{"compound": "NpPdBi", "space_group": "#216", "method": "r2SCAN+rVV10", "ΔHf [eV per atom]": -0.72}
{"compound": "La4GaAsSe2", "space_group": "P2/m", "method": "r2SCAN+rVV10", "rigidity modulus [GPa]": 35.9, "Young's modulus [GPa]": 91.0, "lateral contraction ratio ν": 0.27, "density [g cm⁻³]": 6.07, "modulus of hydrostatic compression [GPa]": 64.9, "elastic anisotropy (universal index)": 1.5}